Calculated properties

[LDA] MgBeSn2P2As2 (P1) (remark: doubtful: it includes the strain energy of another functional's geometry): energy of mixing from BeSnPAs and MgSnPAs in the Cc structure = 17.90 meV/atom